According to HSE06 on r2SCAN geometries, substitutional Mn on the Ga site at the As core of the Lomer edge dislocation in GaAs (F-43m) (Burgers vector 1/2⟨110⟩, line along ⟨110⟩, glide plane (001), core structure: 5/7 ring, one defect per 16.0 Å of line) (remark: the same calculation in r2SCAN missed its lab check in Si; includes the potential of a charged line, which depends on the cell; the crystal between the cell's cores is strongly sheared) has a binding energy to the dislocation (positive = attractive) at a Fermi level 0.28 eV above the VBM of 1.13 eV and a binding energy to the dislocation (positive = attractive) at a Fermi level 0.69 eV above the VBM of 1.13 eV.
According to HSE06 on r2SCAN geometries, interstitial Cl at the full screw dislocation core in Si (Fd-3m) (Burgers vector 1/2⟨110⟩, line along ⟨110⟩, core structure: glide set, reconstructed with a double period, one defect per 15.4 Å of line) (remark: the same calculation in r2SCAN missed its lab check) has a defect–dislocation interaction energy at defect charge q = +1, with attraction counted as positive of 2.73 eV.
According to HSE06 on r2SCAN geometries, Cu on In's site at the In core of the 90° Shockley partial in InP (F-43m) (Burgers vector 1/6⟨112⟩, line along ⟨110⟩, glide plane (111), core structure: glide set, with the double-period reconstruction, one defect per 16.7 Å of line) (remark: the same calculation in r2SCAN missed its lab check in Si) has a binding energy to the dislocation (positive = attractive) at a Fermi level 0.82 eV above the VBM of 1.53 eV and a binding energy to the dislocation (positive = attractive) at a Fermi level 1.35 eV above the VBM of 0.40 eV.
According to RPBE on PBEsol geometries, Ga on Nb's site at the 1/2⟨111⟩ screw dislocation in Nb (Im-3m) (Burgers vector 1/2⟨111⟩, line along ⟨111⟩, one defect per 8.5 Å of line) (remark: the same calculation in r2SCAN missed its lab check in other metals) has a binding energy to the dislocation (positive = attractive) of 0.13 eV.
At the HSE06 on r2SCAN geometries level, interstitial Al at the core of the 90° Shockley partial dislocation with Si core atoms in SiC (F-43m) (Burgers vector 1/6⟨112⟩, line along ⟨110⟩, glide plane (111), core structure: glide set, with the double-period reconstruction, one defect per 12.3 Å of line) (remark: the same calculation in r2SCAN missed its lab check in Si) shows a defect–dislocation interaction energy at defect charge q = +3, with attraction counted as positive of 0.89 eV.
According to RPBE, Bi on Co's site at the basal ⟨a⟩ edge dislocation in Co (P63/mmc) (Burgers vector 1/3⟨11-20⟩, line along ⟨1-100⟩, glide plane (0001), one defect per 8.7 Å of line) (remark: the same calculation in r2SCAN missed its lab check in other metals) has a binding energy to the dislocation (positive = attractive) of 0.89 eV.
At the HSE06 on r2SCAN geometries level, substitutional In on the Ga site at the Ga-core 30° Shockley partial in GaP (F-43m) (Burgers vector 1/6⟨112⟩, line along ⟨110⟩, glide plane (111), core structure: glide set, with its core atoms paired along the line, one defect per 15.4 Å of line) (remark: the same calculation in r2SCAN missed its lab check in Si) shows a defect–dislocation interaction energy at defect charge q = 0, with attraction counted as positive of 0.23 eV.
According to HSE06 on r2SCAN geometries, Cl_i at the Lomer dislocation in Ge (Fd-3m) (Burgers vector 1/2⟨110⟩, line along ⟨110⟩, glide plane (001), core structure: 5/7 ring, one defect per 16.1 Å of line) (remark: the same calculation in r2SCAN missed its lab check in Si; an electronic state is unsure; the crystal between the cell's cores is strongly sheared) has a binding energy to the dislocation (positive = attractive) at a Fermi level 0.05 eV above the VBM of 2.31 eV and a binding energy to the dislocation (positive = attractive) at a Fermi level 0.14 eV above the VBM of 2.31 eV.